Calculated properties

Si (silicon), Fᵢ-Al_Si associate, charge 0, C1 symmetry, local vibrational mode: the only one, an asymmetric Si-F-Al stretch; RPBE at r²SCAN's lattice; harmonic wavenumber (64-site cell, one k-point) 658 cm-1